DFT results

ordered In$_{0.5}$Al$_{0.5}$P$_{0.5}$As$_{0.5}$ in Pmm2, [100] axis strained uniaxially by -1% by GGA-PBEsol → orientationally averaged effective hole mass (harmonic average) 0.177 m_0, E$_{strained}$ − E$_{unstrained}$ 0.735 meV atom⁻¹, uniaxial normal stress (compression negative) -0.972 GPa
AlBAs$_{2}$ in I2$_{1}$2$_{1}$2$_{1}$, [001] axis strained uniaxially by -2% by LAK → orientationally averaged effective hole mass (harmonic average) 0.273 m_0
pyrite-type HAlO$_{2}$, [001] axis strained uniaxially by +2.4% by SCAN → orientationally averaged effective hole mass (harmonic average) 1.122 m_0, E$_{strained}$ − E$_{unstrained}$ 4.580 meV atom⁻¹, uniaxial normal stress (compression negative) 9.683 GPa
WCrO$_{6}$ in P2$_{1}$/m, under biaxial strain of +3% in the (001) plane, other dimensions fixed by rev-vdW-DF2 → orientationally averaged effective hole mass (harmonic average) 2.009 m_0, E$_{strained}$ − E$_{unstrained}$ 12.49 meV atom⁻¹, half-trace of the in-plane stress tensor (compression negative) 5.344 GPa
ordered Sn$_{0.25}$Ge$_{0.75}$S$_{0.25}$Se$_{0.75}$ in Pm, external pressure of 4 GPa by rev-vdW-DF2 (remark: doubtful: the gap is so narrow that the bands may be inverted) → orientationally averaged effective hole mass (harmonic average) 0.241 m_0
half-Heusler TaFeSb by LDA+SOC → orientationally averaged effective hole mass (harmonic average) 1.005 m_0
GeSi$_{2}$O$_{6}$ in C222, external pressure of 12 GPa by PW91 (remark: doubtful) → orientationally averaged effective hole mass (harmonic average) 2.286 m_0
SnZnO$_{2}$ in P4mm, external pressure of 1.5 GPa by rVV10 → orientationally averaged effective hole mass (harmonic average) 0.929 m_0
GeSc$_{2}$Se$_{2}$Te$_{2}$ in I$\bar{4}$m2, +2% isotropic strain within the (001) plane by r²SCAN → orientationally averaged effective hole mass (harmonic average) 0.268 m_0, E$_{strained}$ − E$_{unstrained}$ 8.608 meV atom⁻¹, half-trace of the in-plane stress tensor (compression negative) 2.560 GPa
ordered MoS$_{0.5}$Se$_{1.5}$ in P3m1, +1% isotropic strain within the (0001) plane by r²SCAN+D3(BJ) → orientationally averaged effective hole mass (harmonic average) 0.815 m_0, E$_{strained}$ − E$_{unstrained}$ 2.625 meV atom⁻¹, half-trace of the in-plane stress tensor (compression negative) 2.289 GPa
4H-Si by GFN1-xTB (tight binding) → orientationally averaged effective hole mass (harmonic average) 0.409 m_0 [lab value: Si (phase not stated): hole mass = 0.16 m_e (smallest effective mass)]
ordered Sn$_{0.5}$Si$_{0.5}$C in P3m1 by GGA-PBEsol → orientationally averaged effective hole mass (harmonic average) 0.450 m_0
defect chalcopyrite CdGa$_{2}$Se$_{4}$ in I$\bar{4}$, +4.5% isotropic strain within the (001) plane by GGA-PBEsol → orientationally averaged effective hole mass (harmonic average) 0.793 m_0, E$_{strained}$ − E$_{unstrained}$ 11.66 meV atom⁻¹, half-trace of the in-plane stress tensor (compression negative) 1.567 GPa
ordered Ca$_{0.5}$Sr$_{0.5}$TiO$_{3}$ in Amm2, -3% isotropic strain within the (001) plane by r²SCAN+D3(BJ)-ATM (remark: doubtful) → orientationally averaged effective hole mass (harmonic average) 1.317 m_0
CsI in Pm$\bar{3}$m, with the lattice vectors of TlI by r²SCAN (remark: doubtful) → orientationally averaged effective hole mass (harmonic average) 0.676 m_0
PbSe, free-standing 2D crystal, +2% in-plane biaxial strain by DFT-LDA → orientationally averaged effective hole mass (harmonic average) 0.120 m_0, E$_{strained}$ − E$_{unstrained}$ 9.673 meV atom⁻¹, average in-plane stress σ$_{2D}$ (+ tensile, − compressive) 1.604 N/m